{"compound": "HfZr2N3", "space_group": "P-3m1", "system": "(10-10) surface, 8.3 Å film", "method": "r2SCAN+rVV10", "calculated band gap [eV]": 0.0}
{"compound": "Pb3S2Se", "space_group": "I4/mmm", "method": "PET-OMAD-S (machine-learned potential)", "volume [Å³ per atom]": 27}
{"compound": "GeSi5", "space_group": "I-4m2", "system": "V_Si[0] center (site 1 of 3), supercell size: 30 atoms, chemical potential limit: Ge-rich", "method": "MS2", "remark": "doubtful: it includes the strain energy of another functional's geometry", "defect formation energy [eV]": 4.7}
{"compound": "ZrTi2N3", "space_group": "C2/m", "system": "(100) face, 13.0 Å thick film", "method": "DFT (LDA)", "remark": "doubtful: it includes the strain energy of another functional's geometry", "surface energy [J/m²]": 1.5}
{"compound": "InAlN2", "space_group": "Pna21", "experiment": "Al0.5In0.5N (alloy, wurtzite, P63mc): optical gap 2.56 eV (film, sputtered on sapphire, degenerate n-type 10^20-10^21 cm-3, Burstein-Moss shifted)", "method": "LAK", "calculated smallest direct gap [eV]": 2.412}
{"compound": "LiGaS2", "system": "(11-20) film, about 8 Å thick (on the ordered crystal's own axes)", "method": "r2SCAN+rVV10", "ionization potential [eV]": 6.4}
{"compound": "B2NP", "space_group": "R3m", "system": "(11-20) face, 7.3 Å thick film", "method": "revPBE", "ionization potential [eV]": 5.0}
{"compound": "L10 NiFe", "system": "(110) face, 7.0 Å thick film", "method": "DFT (PBEsol)", "mean distance to the nearest neighbour [Å]": 2.431, "distance between the film's outermost nuclei [Å]": 5.216, "shortest distance between two atoms [Å]": 2.420}
{"compound": "V2MoO8", "system": "Ti substituting for V (site 2 of 2) in a sheet, 1 in 6", "method": "DFT (r2SCAN)", "remark": "doubtful", "ionization potential [eV]": 8.8}
{"compound": "MgO", "space_group": "Fm-3m", "system": "(110) surface, 4.5 Å film", "experiment": "MgO (rocksalt, Fm-3m): electron affinity 0.85 eV (300 K)", "method": "DFT (PBE)", "electron affinity [eV]": 3.1}
{"compound": "SrCaSnPbO6", "space_group": "I-4", "method": "DFT (PBEsol)", "mean electron mass [electron masses]": 0.25}
{"compound": "HfZrCSi", "space_group": "Pmc21", "method": "r2SCAN+D3(BJ)", "density of states within about 0.4 eV of the Fermi level [states/eV per atom]": 0.262}
{"compound": "Pt3Ag2Au", "space_group": "P4/mmm", "method": "SCAN", "remark": "doubtful: it includes the strain energy of another functional's geometry", "energy of mixing from PtAu and PtAg in the P4/mmm structure [meV/atom]": -37.30}
{"compound": "VMoN2", "space_group": "P63/mmc", "system": "(10-10) face, 4.8 Å thick film", "method": "DFT (PBE)", "mean distance to the nearest neighbour [Å]": 2.017, "distance between the film's outermost nuclei [Å]": 3.788, "shortest distance between two atoms [Å]": 1.986}
{"compound": "InSn", "space_group": "P4/mmm", "system": "(110) face, 11.7 Å thick film", "method": "DFT (r2SCAN)", "surface energy [J/m²]": 0.4}
{"compound": "Ti3Mo5N8", "space_group": "Pmm2", "system": "H_N center (site 4 of 4), 12.5% H doping", "method": "DFT (PBEsol)", "density of states within about 0.4 eV of the Fermi level [states/eV per atom]": 0.407}
{"compound": "TaZrS4", "space_group": "P2/m", "method": "DFT (LDA)", "density of states within about 0.4 eV of the Fermi level [states/eV per atom]": 0.381}
{"compound": "Mg6S5Se", "space_group": "P3m1", "system": "As_Se center, 1/4 substitution", "method": "DFT (r2SCAN)", "remark": "doubtful: the moment doesn't fit the electron count, so bands are partly filled on this k-mesh", "net spin moment of the cell [μB]": 0.778, "largest spin moment on one atom [μB]": 0.264}
{"compound": "alpha-SnO", "space_group": "P4/nmm", "system": "Ga substituting for Sn, under -0.75% of biaxial strain in the (001) plane, 1 in 16", "method": "rVV10", "remark": "doubtful: it includes the strain energy of another functional's geometry", "substitution energy [eV]": 0.5}
{"compound": "rock-salt NbC", "system": "(001) face, 11.1 Å thick film", "experiment": "NbC (Fm-3m): mean surface energy 2.35 J/m²", "method": "DFT (PBEsol)", "surface energy [J/m²]": 1.7}
{"compound": "Sc4SeTeS4", "system": "sheet", "method": "DFT (PBE)", "remark": "doubtful", "electron affinity [eV]": 4.9}
{"compound": "In2SbBi", "space_group": "P21/m", "system": "(010) face, 9.7 Å thick film", "method": "DFT (LDA)", "work function [eV]": 4.3}
{"compound": "ordered NiGe0.5Si0.5", "space_group": "P21", "system": "(100) face, 13.8 Å thick film", "method": "DFT (PBEsol)", "surface energy [J/m²]": 0.8}
{"compound": "rhombohedral Bi", "space_group": "R-3m", "system": "(11-20) surface, 6.9 Å film", "experiment": "bulk Bi (R-3m): smallest direct gap 0.01 eV (0 K, L-point gap of a semimetal, indirect band overlap)", "method": "DFT (LDA)", "calculated smallest direct gap [eV]": 0.397}